Calculated properties

bilayer of GaSe-type GaInSe2 (Se-Ga-In-Se from the bottom) on GaSe-type GaInSe2 (Se-In-Ga-Se from the bottom) midway between AbbA BaaB and AbbA CbbC stacking, site order: bottom to top, uppercase = anion / optB86b-vdW (remark: not checked against measurements; sensitive to the choice of valence shells) / ΔE w.r.t. AbbA BaaB stacking: 13.78 meV per unit cell / d_int (distance between the layers' facing atomic planes): 3.262 Å